DFT results

| Crystal | Case | Method | Remark | Result |
|---|---|---|---|---|
| Si–O bond cleavage in Si(OH)₂F-OSiH₃ (a cluster model of SiO₂) by F⁻ in aqueous solution | associative path, 1 extra explicit water, 1 M etchant | r2SCAN-D4/SMD//B3LYP-D4 | this method missed its lab check; the change with temperature is unreliable; with so few waters the barrier may be far off | per-bond log10 TST rate (rate in s⁻¹) for 1 M etchant at T = 80 °C 4.7 |
| the aqueous cleavage of the Si-O bond of Si(CH2CH2CF3)(OH)2-OSiH3 (a cluster model of a low-k film or a silane's monolayer) by water | 3 further explicit waters, in pure water, associative path | r2SCAN-D4/SMD//B3LYP-D4 | this method missed its lab check; the change with temperature is unreliable | lg(k/s⁻¹) per bond from Eyring theory in pure H2O at 80 °C -2.1; lg(k/s⁻¹) per bond from Eyring theory in pure H2O at 160 °C -1.3 |
| the aqueous cleavage of the Si-O bond of Si(OH)3-OH by F⁻ | 1 further explicit water, etchant at 1 mol/L, associative path | r2SCAN-D4/SMD//B3LYP-D4 | this method missed its lab check; the change with temperature is unreliable; with so few waters the barrier may be far off | per-bond log10 TST rate (rate in s⁻¹) for 1 M etchant at T = 80 °C 4.5 |
| aqueous cleavage of the Si-H bond of SiH(NH2)2-H (a cluster model of hydrogen-rich nitride or polysilazane) by water | 3 additional explicit water molecules, pure water, associative mechanism | PBE0-D3(BJ)/SMD//B3LYP-D4 | this method missed its lab check; the change with temperature is unreliable; another path, with a much lower barrier, may be taken instead | lg(k/s⁻¹) per bond from Eyring theory in pure H2O at 80 °C 2.1; lg(k/s⁻¹) per bond from Eyring theory in pure H2O at 160 °C 2.7 |
| H₃PO₄ attack on an InCl₂(H₂O)-AsH₂ cluster representing InAs with In–As bond rupture in aqueous medium | 3 additional explicit waters, etchant concentration 1 mol/L, via initial coordination of the entering group to the metal | LC-ωPBE-D3(BJ)/SMD//B3LYP-D4 | this method missed its lab check; the change with temperature is unreliable; the metal has fewer neighbors than in many solids, so may react far more easily than its film; the metal may hold too few waters; ωB97M-V's barriers on metals are below measured ones | per-bond log10 TST rate (rate in s⁻¹) for 1 M etchant at T = 80 °C 4.0 |
| water-induced Ge–O bond scission in aqueous Ge(SiH₃)₃-OH (a molecular model of SiGe) | direct mechanism in pure water, no adduct, 3 extra explicit H2O | r2SCAN-D4/SMD//B3LYP-D4 | this method missed its lab check; the change with temperature is unreliable | lg(k/s⁻¹) per bond from Eyring theory in pure H2O at 80 °C -3.1; lg(k/s⁻¹) per bond from Eyring theory in pure H2O at 160 °C -1.7 |
| water-induced Si–O bond scission in aqueous Si(OH)₂F-OSi(OH)₃ (a molecular model of SiO₂) | 4 additional explicit water molecules, pure water, associative mechanism | ωB97M-V/C-PCM//B3LYP-D4 | this method missed its lab check; the change with temperature is unreliable | lg(k/s⁻¹) per bond from Eyring theory in pure H2O at 80 °C 2.5; lg(k/s⁻¹) per bond from Eyring theory in pure H2O at 160 °C 2.1 |
| the aqueous cleavage of the Si-Ge bond of SiH2(GeH3)-GeH3 (a cluster model of SiGe) by HF2⁻ | 6 further explicit waters, etchant at 1 mol/L, associative path | LC-ωPBE-D3(BJ)/SMD//B3LYP-D4 | this method missed its lab check; the change with temperature is unreliable; rough, as its top isn't a saddle; ωB97M-V's barriers for Ge and SiGe are far above those from measured etch rates | per-bond log10 TST rate (rate in s⁻¹) for 1 M etchant at T = 80 °C -4.0 |